rVV10 predicts that Bi replacing Pd ($\mathrm{Bi_{Pd}}$) (site 3 of 3) in tetragonal PdS (1/16 substitution) (remark: doubtful: it includes the strain energy of another functional's geometry) has a ΔE$_{sub}$ of 0.54 eV. LDA gives a Re-for-Sn substitution in calcium stannate (CaSnO3) [R-3, #148] (substitution level 1/8) (remark: doubtful: it includes the strain energy of another functional's geometry) a ΔE$_{sub}$ of 2.39 eV. r²SCAN gives Ni substituting for Pd (site 2 of 3) in Pd3Au2Cu3 [Pmmm] (1 in 12) a ΔE$_{sub}$ of 0.68 eV. LDA gives Br replacing I ($\mathrm{Br_{I}}$) (site 2 of 2) in InSnI$_{3}$ [Cmcm, no. 63] (1/18 substitution) (remark: doubtful: it includes the strain energy of another functional's geometry) a ΔE$_{sub}$ of -0.25 eV. BEEF-vdW predicts that Li substituting for Ir in B2 IrAl [Pm-3m] (1 in 16) has a ΔE$_{sub}$ of 0.85 eV. HSE06 gives Al substituting for Ge in Zr2TiGeO8 [I-4] (1 in 4) a ΔE$_{sub}$ of -0.35 eV. HSE06 gives C replacing N ($\mathrm{C_{N}}$) (next to 1 Al and 3 Ga) in InGa$_{3}$Al$_{2}$N$_{6}$ [P31m, no. 157] (1/18 substitution) (remark: doubtful: it includes the strain energy of another functional's geometry) a ΔE$_{sub}$ of 4.44 eV. r2SCAN+rVV10 predicts that C substituting for N in Mn3AuN [Pm-3m] (1 in 8) (remark: not the ground state) has a ΔE$_{sub}$ of 1.51 eV. HSE06 gives Mo substituting for Ta in TaRh [P4/nmm] (1 in 16) (remark: doubtful: it includes the strain energy of another functional's geometry) a ΔE$_{sub}$ of 0.92 eV. SevenNet-l3i5 (machine-learned potential) predicts that Mo substituting for Hg in stannite Cu2HgGeS4 [I-42m] (1 in 4) has a ΔE$_{sub}$ of 0.64 eV. LAK gives Se replacing S ($\mathrm{Se_{S}}$) (4-fold site) in YCuS$_{2}$ [Pnma, no. 62] (1/16 substitution) (remark: doubtful: it includes the strain energy of another functional's geometry) a ΔE$_{sub}$ of 0.65 eV. MACE-MPA-0 (machine-learned potential) gives Sc substituting for Ta in HfTaVSi6 [P2] (1 in 4) a ΔE$_{sub}$ of 0.37 eV. r2SCAN+SOC predicts that Sb replacing Nb ($\mathrm{Sb_{Nb}}$) in NbIr [P4/mmm, no. 123] (1/16 substitution) has a ΔE$_{sub}$ of 1.16 eV. GGA-PBEsol predicts that Cl replacing N ($\mathrm{Cl_{N}}$) (next to 4 Nb, 1 Ti and 1 Zr) in Zr$_{2}$TiNbN$_{4}$ [P4mm, no. 99] (1/16 substitution) has a ΔE$_{sub}$ of 4.21 eV. PET-OMat-S (machine-learned potential) gives Si substituting for Zn in Cu2ZnSnS4 [I-4] (1 in 4) a ΔE$_{sub}$ of 1.88 eV. PET-OMat-S (machine-learned potential) predicts that Mn substituting for Fe in Fe2AlSi [P4/mmm] (1 in 16) has a ΔE$_{sub}$ of 0.23 eV. PET-OMat-S (machine-learned potential) gives Nb substituting for Ta in TaVN [P3m1] (1 in 9) a ΔE$_{sub}$ of 0.11 eV. r²SCAN gives La substituting for Ca in CaAu2Al [P63/mmc] (1 in 8) a ΔE$_{sub}$ of -0.27 eV. LDA predicts that Cl replacing Se ($\mathrm{Cl_{Se}}$) (next to 3 Pd) in PtPd$_{2}$Te$_{4}$Se$_{2}$ [Cm, no. 8] (1/6 substitution) (remark: doubtful: it includes the strain energy of another functional's geometry) has a ΔE$_{sub}$ of -0.54 eV. r²SCAN gives Si replacing Al ($\mathrm{Si_{Al}}$) (site 3 of 3) in ScAlN$_{2}$ [C2/m, no. 12] (1/8 substitution) a ΔE$_{sub}$ of 2.30 eV. PET-OMat-S (machine-learned potential) predicts that Br replacing S ($\mathrm{Br_{S}}$) in Ba$_{3}$SSe$_{2}$ [P-3m1, no. 164] (1/4 substitution) has a ΔE$_{sub}$ of 0.31 eV. WC predicts that Si replacing Sn ($\mathrm{Si_{Sn}}$) (11-fold site) in Sc$_{2}$Rh$_{3}$Sn$_{2}$ [R3m, no. 160] (1/8 substitution) (remark: doubtful: it includes the strain energy of another functional's geometry) has a ΔE$_{sub}$ of 0.12 eV. PET-OMat-S (machine-learned potential) predicts that Y replacing La ($\mathrm{Y_{La}}$) in LaSc$_{5}$Al$_{4}$ [P4/mmm, no. 123] (1/4 substitution) has a ΔE$_{sub}$ of -0.08 eV. HSE06 predicts that Pd replacing Ga ($\mathrm{Pd_{Ga}}$) in α-AgGaO$_{2}$ (1/7 substitution) (remark: doubtful: it includes the strain energy of another functional's geometry) has a ΔE$_{sub}$ of 4.48 eV.